Computed values

compound & symmetry & method & result \\
\hline
Mn2CrAl & P4/mmm & r2SCAN & m(Mn) 3.61 μ_B; m(Cr) -2.95 μ_B; m(Al) -0.09 μ_B \\
Y4FeZn & C2/c & r2SCAN & magnetic moment per atom 0.0 μB per atom \\
CaS2O3·6H2O & P-1 & r2SCAN+rVV10 & Vzz(Ca) 1.40 ×10²¹ V/m²; EFG asymmetry parameter η at the Ca site 0.65; Ca NQCC (absolute value) 1.38 MHz; highest NQR transition frequency for Ca 0.283 MHz \\
CsNaPuCl6 & P-31c & r2SCAN+U & magnetic moment per atom 0.4 μB per atom \\
AlRhO3 & P63/mmc & r2SCAN shifted to the HSE06 gap & ordinary refractive index at 589 nm 2.39; refractive index at 589 nm for light polarized along c 2.12 \\
Zr6BI12 & R-3 & r2SCAN+rVV10 & average Bader volume of Zr 15.6 Å^3; average Bader volume of B 17.5 Å^3; average Bader volume of I 42.3 Å^3 \\
La8Ir3PtAu4 & R-3m & r2SCAN & average volume per atom 28 Å³ per atom \\
Ag8Al2Sn & C2/m & r2SCAN & resistivity–mean free path product along the worst axis 12.1 ×10⁻¹⁶ Ω m² \\